germanium (Ge) (No. 227), Pt dopant on the Ge lattice site at the Shockley partial with 30° between its line and Burgers vector, Burgers vector 1/6⟨112⟩, line along ⟨110⟩, glide plane (111), core structure: glide set, with its core atoms paired along the line, one defect per 16.1 Å of line
functional: r²SCAN
remark: not checked against measurements
0/-1 charge-state transition energy at the dislocation core, referenced to the bulk valence band edge: 0.17 eV
+1/0 charge-state transition energy in the bulk crystal, away from the dislocation, referenced to the bulk valence band edge: 0.05 eV
0/-1 charge-state transition energy in the bulk crystal, away from the dislocation, referenced to the bulk valence band edge: 0.33 eV

cadmium(II) telluride (CdTe) (No. 216), H_i at the Cd-terminated core of the 30° Shockley partial, Burgers vector 1/6⟨112⟩, line along ⟨110⟩, glide plane (111), core structure: glide set, unreconstructed, one defect per 18.5 Å of line
functional: r²SCAN
remark: not checked against measurements
+1/-1 charge-state transition energy in the bulk crystal, away from the dislocation, referenced to the bulk valence band edge: 1.01 eV

gallium mononitride (GaN) (No. 186), interstitial nickel at an a-type threading edge dislocation (TED), Burgers vector 1/3⟨11-20⟩, line along [0001], glide plane (1-100), core structure: 8 ring, one defect per 10.4 Å of line
functional: r²SCAN
remark: not checked against measurements; an electronic state is unsure
+1/0 charge-state transition energy at the dislocation core, referenced to the bulk valence band edge: 1.20 eV
0/-1 charge-state transition energy at the dislocation core, referenced to the bulk valence band edge: 1.79 eV
+2/+1 charge-state transition energy in the bulk crystal, away from the dislocation, referenced to the bulk valence band edge: 0.76 eV
+1/0 charge-state transition energy in the bulk crystal, away from the dislocation, referenced to the bulk valence band edge: 1.49 eV

aluminium antimonide (AlSb) (No. 216), Sb on Al's site at the Sb core of the 90° Shockley partial, Burgers vector 1/6⟨112⟩, line along ⟨110⟩, glide plane (111), core structure: glide set, with the double-period reconstruction, one defect per 17.5 Å of line
functional: r²SCAN
remark: not checked against measurements
+2/+1 charge-state transition energy in the bulk crystal, away from the dislocation, referenced to the bulk valence band edge: 0.28 eV
+1/0 charge-state transition energy in the bulk crystal, away from the dislocation, referenced to the bulk valence band edge: 0.71 eV

carborundum (SiC) (No. 216), N_i at the Si-terminated core of the 90° Shockley partial, Burgers vector 1/6⟨112⟩, line along ⟨110⟩, glide plane (111), core structure: glide set, with the double-period reconstruction, one defect per 12.3 Å of line
functional: r²SCAN
remark: not checked against measurements
+1/0 charge-state transition energy at the dislocation core, referenced to the bulk valence band edge: 1.51 eV
+3/+1 charge-state transition energy in the bulk crystal, away from the dislocation, referenced to the bulk valence band edge: 0.54 eV
+1/0 charge-state transition energy in the bulk crystal, away from the dislocation, referenced to the bulk valence band edge: 0.74 eV

gallium monophosphide (GaP) (No. 216), Cu_Ga substitutional defect in the Ga core of a pure-edge Lomer dislocation, Burgers vector 1/2⟨110⟩, line along ⟨110⟩, glide plane (001), core structure: 5/7 ring, one defect per 15.4 Å of line
functional: r²SCAN
remark: not checked against measurements; the crystal between the cell's cores is strongly sheared
+1/0 charge-state transition energy in the bulk crystal, away from the dislocation, referenced to the bulk valence band edge: 0.02 eV
0/-1 charge-state transition energy in the bulk crystal, away from the dislocation, referenced to the bulk valence band edge: 0.19 eV
-1/-2 charge-state transition energy in the bulk crystal, away from the dislocation, referenced to the bulk valence band edge: 0.63 eV

gallium monoarsenide (GaAs) (No. 216), substitutional O on the As site at the As-core vacancy-type Frank partial, b = 1/3⟨111⟩, line direction ⟨110⟩, stacking fault on (111), lowest-energy core structure found, one defect per 16.0 Å of dislocation line
functional: r²SCAN
remark: not checked against measurements
+1/-1 charge-state transition energy in the bulk crystal, away from the dislocation, referenced to the bulk valence band edge: 0.72 eV

Si (Fd-3m), interstitial Hf at the perfect screw dislocation, Burgers vector 1/2⟨110⟩, line along ⟨110⟩, core structure: glide set, reconstructed with a double period, one defect per 15.4 Å of line
functional: r²SCAN
remark: not checked against measurements
+1/0 charge-state transition energy in the bulk crystal, away from the dislocation, referenced to the bulk valence band edge: 0.63 eV
0/-1 charge-state transition energy in the bulk crystal, away from the dislocation, referenced to the bulk valence band edge: 0.72 eV

gallium(III) antimonide (GaSb) (No. 216), Si_Ga at the Sb core of the 30° Shockley partial dislocation, Burgers vector 1/6⟨112⟩, line along ⟨110⟩, glide plane (111), core structure: glide set, with its core atoms paired along the line, one defect per 17.3 Å of line
functional: HSE06 on r²SCAN geometries
remark: not checked against measurements; includes the potential of a charged line, which depends on the cell; an electronic state is unsure
+1/-1 charge-state transition energy at the dislocation core, referenced to the bulk valence band edge: 0.48 eV

AlN (P63mc), Fe on Al's site at the perfect basal screw dislocation, Burgers vector 1/3⟨11-20⟩, line along ⟨11-20⟩, core structure: shuffle set, in the middle of a six-membered ring, one defect per 12.4 Å of line
functional: r²SCAN
remark: not checked against measurements
+1/0 charge-state transition energy at the dislocation core, referenced to the bulk valence band edge: 0.84 eV
0/-1 charge-state transition energy at the dislocation core, referenced to the bulk valence band edge: 2.36 eV
-1/-2 charge-state transition energy at the dislocation core, referenced to the bulk valence band edge: 4.36 eV
+1/0 charge-state transition energy in the bulk crystal, away from the dislocation, referenced to the bulk valence band edge: 0.37 eV
0/-1 charge-state transition energy in the bulk crystal, away from the dislocation, referenced to the bulk valence band edge: 3.09 eV

AlAs (F-43m), Fe on Al's site at the Al core of the 90° Shockley partial, Burgers vector 1/6⟨112⟩, line along ⟨110⟩, glide plane (111), core structure: glide set, with the double-period reconstruction, one defect per 16.1 Å of line
functional: r²SCAN
remark: not checked against measurements; includes the potential of a charged line, which depends on the cell
+1/0 charge-state transition energy at the dislocation core, referenced to the bulk valence band edge: 1.13 eV

indium monophosphide (InP) (No. 216), C_In at the In core of the 90° Shockley partial dislocation, Burgers vector 1/6⟨112⟩, line along ⟨110⟩, glide plane (111), core structure: glide set, with the double-period reconstruction, one defect per 16.7 Å of line
functional: HSE06 on r²SCAN geometries
remark: not checked against measurements; includes the potential of a charged line, which depends on the cell
+2/0 charge-state transition energy at the dislocation core, referenced to the bulk valence band edge: 0.96 eV